DFT results

compound	system	method	remark	result
free-standing (110) slab of nonpolar orthorhombic (Pbcn) Hf0.5Zr0.5O2 with 4 cation layers	clean slab, Hf and Zr on alternating planes, indexed to a 5.0 × 5.7 × 5.2 Å bulk cell	r²SCAN on r²SCAN+rVV10 geometries	not checked against measurements	γ_surf (mean of both faces) 1.55 J/m2; energy with respect to the bulk monoclinic (P21/c) phase 581.5 meV per cation; energy of the parent bulk crystal relative to the bulk monoclinic (P21/c) phase 107.5 meV per cation; absolute electrostatic potential energy difference between the vacuum regions on either side of the slab 0.00 eV
free-standing HfO2 slab (parent phase: polar orthorhombic Pca21, orientation: (010), cation layers: 8)	polar axis along c, 2 O per surface replaced by 2 F each, per 26 Å² cell	LDA on r²SCAN+rVV10 geometries	not checked against measurements	γ_surf (mean of both faces, relative to the crystal and free HF and H2O at 0 K) -1.09 J/m2; relative energy ΔE with the bulk m-phase (P21/c) and isolated HF and H2O at 0 K as reference states -175.7 meV per cation; energy of the parent bulk crystal relative to the bulk monoclinic (P21/c) phase 48.6 meV per cation; E_sub per substitution of 2 F for one O on the pristine slab, using HF and producing H2O (negative when energetically favoured) -2.648 eV; absolute electrostatic potential energy difference between the vacuum regions on either side of the slab 0.00 eV
free-standing ZrO2 slab (parent phase: polar orthorhombic Pca21, orientation: (110), cation layers: 8)	pristine surfaces, 2×1 in-plane supercell, bulk polarization along c	LDA on r²SCAN+rVV10 geometries	not checked against measurements	γ_surf (mean of both faces) 1.72 J/m2; energy with respect to the bulk monoclinic (P21/c) phase 539.4 meV per cation; energy of the parent bulk crystal relative to the bulk monoclinic (P21/c) phase 40.1 meV per cation; absolute electrostatic potential energy difference between the vacuum regions on either side of the slab 0.01 eV